First-principles data

At the PBEsol level, P42/nmc ZrO2 containing 3.12% uncompensated V_O per O site (in its most stable orientation for a coherent match to the (111) plane of the polar polymorph under +2% biaxial strain, Zr32O62 supercell) (remark: not checked against measurements; the tetragonal cell has distorted in this method) shows a calculated band gap (counting any defect levels) of 1.02 eV.
At the HSE06 on r2SCAN+rVV10 geometries level, polar orthorhombic (Pca21) HfO2 with Mg on 3.12% of the cation sites and Ta on 6.25% of the cation sites (stress-free, one quasi-random Hf29Ta2MgO64 cell, uniform polarization reversal with oxygen crossing the cation planes, through Pbcm) shows a calculated band gap (at the transition state) of 5.32 eV.
According to HSE06 on r2SCAN+rVV10 geometries, wurtzite AlN with B on 12.5% of the cation sites and La on 12.5% of the cation sites (stress-free, one quasi-random Al36B6La6N48 cell, uniform polarization reversal through the layered hexagonal structure) has a calculated band gap (at the transition state) of 2.53 eV.
At the HSE06 on r2SCAN+rVV10 geometries level, rs-ZnO with 2.08% Hf and 2.08% charge-compensating vacancies on the cation sites (stress-free, Zn46HfO48 SQS supercell, one configuration) (remark: this method missed its lab check) shows a calculated band gap (counting any defect levels) of 2.80 eV.